1. ZnInGaO4 (R3m), As on Zn's site, ordered model, charge +3, no free-carrier scattering, 1e20 defects/cm³: PBEsol (partly with r2SCAN force constants) + T-matrix and Boltzmann transport (remark: the same calculation in r2SCAN missed its lab check on dopants that give free carriers; the defect's scattering is probably a little low; the real, disordered material conducts heat much less well) average rate of phonon scattering by defects at 0.5 THz 0.12 ns⁻¹, average rate of phonon scattering by defects at 1 THz 2.2 ns⁻¹, average rate of phonon scattering by defects at 1.5 THz 15 ns⁻¹, average rate of phonon scattering by defects at 2 THz 97 ns⁻¹, average rate of phonon scattering by defects at 3 THz 85 ns⁻¹, average rate of phonon scattering by defects at 4 THz 110 ns⁻¹
2. gas-phase dissociative ionization e⁻ + ZrMeF2 → ZrMeF + F⁺ + 2 e⁻: ωB97M-V//ωB97X-D3(BJ) (remark: not checked against measurements; a ground state's spin is unsure) thermochemical threshold at 0 K 24.41 eV
3. m-hafnium(IV) oxide, Br<sub>O</sub> center, O site surrounded by 3 Hf atoms averaging 2.08 Å away, m<sub>tot</sub>(q = +2) = 1 μB, m<sub>tot</sub>(q = +1) = 0 μB: hybrid DFT (HSE06) (remark: it has rearranged away from the named sites; one charge is never the lowest (negative U); the host also self-traps holes; from an extrapolated curve; such barriers missed their lab check, and real ones can be far lower) classical h⁺ capture barrier (CCD curve crossing, q<sub>initial</sub> = +1) 0.06 eV, E<sub>b</sub> (Marcus), hole capture, q = +1 0.08 eV
4. bare, unpassivated (110) RuAl, O atom (in C4O4W; bonded to C, and to Ru of the surface; O-C 1.22 Å, O-surface Ru 2.27 Å) of reacted W(CO)6 (split into C4O4W (on Al and Ru) and 2 × CO (on Ru)), coverage = 1.00/nm2: r2SCAN ΔSCF on r2SCAN+rVV10 geometries (remark: its lab check passed, but had no case like this; other products may be lower) O 1s XPS peak position on a Fermi-referenced binding-energy scale calibrated with one measured line 530.99 eV
5. chlorine at a Σ3 (112)[1-10] symmetrical tilt grain boundary in face-centered cubic iridium, sitting substitutionally on Ir positions, solute excess counted as 5.52 solute atoms per nm²: r2SCAN + Landauer transport (remark: this method missed its lab check on pure metals' clean boundaries; may not be converged) added area-specific resistance vs. the undoped boundary 0.256 fΩ m², ASR (area-specific resistance) 0.831 fΩ m², average electron reflection coefficient 62.4 %, G/A (Landauer) 0.7517 ×10¹⁵ S/m²
6. dissociative attachment process e + ZnF(NH<sub>2</sub>) → F⁻ + Zn(NH<sub>2</sub>) in the gas phase: ωB97M-V//ωB97X-D3(BJ) (remark: not checked against measurements) thermochemical threshold at 0 K 2.07 eV
7. 2×1-reconstructed Si(100) slab with both atoms of every dimer singly Cl-terminated, C atom (in C3H6O; bonded to 3 H and C; one of 2 alike) of reacted acetone (inserted into a surface Si-Si bond), coverage = 0.85/nm2: HSE06 ΔSCF on r2SCAN+rVV10 geometries (remark: other products may be lower) C 1s core-level binding energy (CLBE, from the surface's pre-adsorption vacuum level, aligned to one measured peak) 289.78 eV
8. Zr-doped Ru(0001) (one substitutional Zr in the topmost layer): rev-vdW-DF2 vertical position of Zr above the clean surface's outermost atoms 0.41 angstrom, Zr off-centering distance 0.41 angstrom, d<sub>min</sub>(Zr–Ru) 2.79 angstrom, q<sub>Bader</sub>(Zr) 1.36 e, largest atomic displacement in the host lattice 0.06 angstrom
9. amorphous Ga-Zn oxide (Ga:Zn = 1:2), O atom (bonded to 2 Ga and 1 Zn; 3.61 Å from the defect) at an O vacancy (charge +2; the missing O was bonded to 4 Zn; nearest metals Zn at 2.2 Å, Zn at 2.6 Å, Zn at 3.0 Å, Ga at 3.1 Å and Zn at 3.2 Å): DFT (r2SCAN) (remark: such values missed their lab check; a learned potential made the glass) ¹⁷O quadrupole coupling C_Q (eQV_zz/h) 5.71 MHz, η<sub>Q</sub> 0.72
10. dissociative electron attachment to gas-phase HOCl yielding OH⁻ + Cl: ωB97M-V//ωB97X-D3(BJ) (remark: not checked against measurements) thermochemical threshold at 0 K 0.67 eV
11. aqueous [Pb(NO<sub>3</sub>)(H<sub>2</sub>O)<sub>4</sub>]⁺ ion, roughly square pyramidal, singlet, ligand bound by 1 O; ligand, in any protonation state: nitrate: B3LYP-D4/C-PCM with no outer waters r(O–H) for the most positive H 0.972 angstrom, zero point energy E<sub>ZP</sub> 293.1 kJ/mol, coordination number of lead 5
12. Ga monovacancy in a free-standing GaSe monolayer: r2SCAN+rVV10 with spin–orbit coupling (remark: such values missed their lab check) (0/+) thermodynamic transition level above the valence band edge 0.17 eV, (0/+) thermodynamic transition level below the conduction band edge 2.39 eV, ε(+1/0) − E<sub>vac</sub> -5.88 eV, (-/0) thermodynamic transition level above the valence band edge 0.68 eV, (-/0) thermodynamic transition level below the conduction band edge 1.89 eV, ε(0/-1) − E<sub>vac</sub> -5.38 eV
13. zinc telluride (ZnTe) (No. 216), 3-layer microtwin on (111), for the two interfaces together: LDA on r2SCAN geometries change in electron potential energy across the fault in the direction of the cation face -0.028 eV
14. native copper oxide modeled as Cu<sub>2</sub>O(100) with 5.6 bridging OH nm⁻², reaction O-H* + HfCp(OMe)3 → O-Hf(OMe)3* + CpH (HfCp(OMe)3 = (cyclopentadienyl)trimethoxohafnium), slab cell with a surface area of 1.43 nm²: HSE06-D3(BJ)//r2SCAN+rVV10 (remark: r2SCAN+rVV10 missed its lab check on barriers) E<sub>a</sub> from the adsorbed state 0.93 eV, energy of the transition state with respect to the separated reactants -0.39 eV
15. adsorbed O<sub>2</sub> on the Ni-terminated (100) surface of δ-Ni<sub>2</sub>Si (axis convention b < a < c): RPBE//rev-vdW-DF2 (remark: the same calculation in rev-vdW-DF2 missed its lab check on binding energies; some starts fell apart, so it may be short-lived) adsorption Gibbs free energy ΔG<sub>ads</sub>(T, p) at T = 200 °C and p = 10 Pa, harmonic approximation 0.03 eV, adsorption Gibbs free energy ΔG<sub>ads</sub>(T, p) at T = 300 °C and p = 10 Pa, harmonic approximation 0.27 eV, adsorption Gibbs free energy ΔG<sub>ads</sub>(T, p) at T = 400 °C and p = 10 Pa, harmonic approximation 0.51 eV
16. 4H-carborundum, Sn<sub>C</sub> center, polytype: 4H, site: C (hexagonal), charge: +1, unpaired electrons: 1, defect conc.: 1E20/cm³, free-carrier scattering: not included: r2SCAN + T-matrix and Boltzmann transport (remark: this method missed its lab check on dopants that give free carriers; the defect's scattering is probably a little low; leaves out scattering by the defect's spin or reorientation; rough, as its electronic state depends on the k-points) average phonon-defect relaxation rate 1/τ at 2 THz, force-constant change only 0.82 ns⁻¹, average phonon-defect relaxation rate 1/τ at 3 THz, force-constant change only 4.7 ns⁻¹, average phonon-defect relaxation rate 1/τ at 4 THz, force-constant change only 18 ns⁻¹, average phonon-defect relaxation rate 1/τ at 6 THz, force-constant change only 130 ns⁻¹, average phonon-defect relaxation rate 1/τ at 8 THz, force-constant change only 260 ns⁻¹, average phonon-defect relaxation rate 1/τ at 12 THz, force-constant change only 120 ns⁻¹
17. zinc-blende cadmium monosulfide (No. 216), B<sub>Cd</sub> center: hybrid DFT (HSE06) (remark: a further charge may be stable; this method missed its lab check) maximum stable charge state, q<sub>max</sub> 1 e, lowest charge state that is stable 0.00 e
18. amorphous InGaZnO_x (In/Ga/Zn molar ratio 5/1/6), O atom (bonded to 1 Ga and 2 Zn; to 3 Zn without the defect; 3.25 Å from the defect) at interstitial H (charge -1; as a hydroxyl; nearest metals Zn at 2.3 Å, Zn at 2.4 Å, Zn at 2.8 Å, Zn at 2.8 Å and In at 2.8 Å): DFT (r2SCAN) (remark: such values missed their lab check; a learned potential made the glass; it may ionize in a larger cell; metals trap two of the electrons, and in HSE06 such forms are almost never as stable as charge +1; includes a lasting rearrangement of the glass) ¹⁷O quadrupole coupling C_Q (eQV_zz/h) 4.01 MHz, η<sub>Q</sub> 0.46
19. gaseous [TaBr5]2: PBE0-D3(BJ) d<sub>min</sub>(Ta-Br), central atom to ligand 2.415 angstrom, longest Ta–Br distance from central atom to ligand 2.706 angstrom, IAO atomic charge at the Ta center 1.06 e, q<sub>Bader</sub>(Ta), central atom 2.37 e, distance between the two central atoms 4.169 angstrom
20. dehydrated amorphous SiO<sub>2</sub> with 1.4 free OH groups per nm² and strained, exposed Si atoms, inhibitor layer of aniline (bound by aniline → C6H6N* + H*, opening a bond of the surface), slab cell with a surface area of 1.45 nm²: HSE06-D3(BJ)//r2SCAN+rVV10 (remark: r2SCAN+rVV10 missed its lab check on layers' densities and losses; one more molecule would fit; one patch of a glass that a learned potential made; sensitive to the site; the slab has a lower form) reaction energy per newly adsorbed molecule as the surface density rises from 0.7 to 1.4 molecules/nm² -1.90 eV, reaction energy per newly adsorbed molecule as the surface density rises from 1.4 to 2.1 molecules/nm² -1.10 eV
21. wurtzite CoO(0001) with 5.7 bridging OH per nm² (a model of cobalt's native oxide), tetrakis(ethylmethylamido)hafnium adsorbed, 1.40 nm² cell: transition-state theory on optB88-vdW//r2SCAN+rVV10 (remark: not checked against measurements; includes a rearrangement of the surface; this method nearly closes the oxide's gap) Arrhenius parameter E<sub>a</sub> of molecular desorption at 250 °C 2.15 eV, log10 of the rate coefficient for molecular desorption in s⁻¹ at 150 °C -1.7, log10 of the rate coefficient for molecular desorption in s⁻¹ at 250 °C 3.2, log10 of the rate coefficient for molecular desorption in s⁻¹ at 350 °C 6.5, log10 of the rate coefficient for molecular desorption in s⁻¹ at 450 °C 8.9
22. wurtzite gallium mononitride (No. 186), Mo<sub>i</sub> center, total magnetization (μB): 3 for q = +3, 2 for q = +2: DD-r2SCAN (remark: such barriers missed their lab check, and real ones can be far lower) Marcus barrier for conduction-band electron capture by the +3 charge state 0.42 eV, classical h⁺ capture barrier (CCD curve crossing, q<sub>initial</sub> = +2) 0.45 eV, E<sub>b</sub> (Marcus), hole capture, q = +2 0.39 eV
23. single Mo adatom on monolayer h-BN: transition-state theory on rev-vdW-DF2 (remark: the same calculation in r2SCAN+rVV10 missed its lab check on barriers; the prefactor is assumed, and may be tenfold off; only a scale, as the barrier is under 3 kT) single-path hopping rate in the most favorable direction at 25 °C 6e+12 s⁻¹, single-path hopping rate in the most favorable direction at 100 °C 7.5e+12 s⁻¹, single-path hopping rate in the most favorable direction at 250 °C 1.1e+13 s⁻¹, single-path hopping rate in the most favorable direction at 400 °C 1.4e+13 s⁻¹
24. Al(CH<sub>3</sub>CH(CH<sub>3</sub>)O)(CH<sub>3</sub>)<sub>2</sub>* → Al(CH<sub>3</sub>)<sub>2</sub>* + CH<sub>3</sub>CH(CH<sub>3</sub>)O* on the Al-terminated γ-TiAl(110) surface: harmonic transition-state theory on optB88-vdW//rev-vdW-DF2 (remark: the same calculation in rev-vdW-DF2 missed its lab check on barriers) lg(k<sub>fwd</sub>/s⁻¹) at 200 °C 4.9, lg(k<sub>fwd</sub>/s⁻¹) at 300 °C 6.4, lg(k<sub>fwd</sub>/s⁻¹) at 400 °C 7.5, log₁₀(k_−1/s⁻¹), reverse step, per site with θ = 1 for each reacting adsorbate, T = 300 °C 9.1, log10 γ at 300 °C, γ = reaction probability per gas-surface collision 0.0